Simulation summary

Calculations on a Cl atom (bonded to 2 Hf of the surface) of reacted SOCl2 (split into ClOS (on Hf and O) and Cl (on Hf)) on clean m-HfO2(-111) (coverage 0.76 × 10¹⁴ cm⁻²) with r²SCAN ΔSCF on r²SCAN+rVV10 geometries (remark: its lab check passed, but had no case like this; other products may be lower) yield a BE(Cl 2p3/2) relative to E_vac of the surface prior to adsorption (single-line experimental calibration) of 203.58 eV. With PBEsol ΔSCF on r²SCAN+rVV10 geometries, we obtain for a Cl atom (in Cl3Si; bonded to Si; one of 3 alike) of reacted SiCl4 (split into Cl3Si (on Si) and Cl (on Si)) on bare Si(111), with adatoms and rest atoms (2×2) (coverage 0.65 per nm²) (remark: its lab check passed, but had no case like this; the real surface's full reconstruction is left out; other products may be lower) a BE(Cl 2p3/2) relative to E_vac of the surface prior to adsorption (single-line experimental calibration) of 204.57 eV.